At the r2SCAN+U+rVV10 level, F12NiV2 in R-3 (remark: the magnetic order is undecided) shows a max. atomic moment of 1.75 μ_B, a magnetic polarization J of 0.00 T and an energy of the lowest non-ferromagnetic order relative to the ferromagnetic state of 0.0 meV per magnetic atom.
At the DFT (r2SCAN) level, Sr21Eu2O24 in P2/m (remark: the magnetic order is undecided) shows a max. atomic moment of 5.97 μ_B, a magnetic polarization J of 0.17 T and an energy of the lowest non-ferromagnetic order relative to the ferromagnetic state of 0.0 meV per magnetic atom.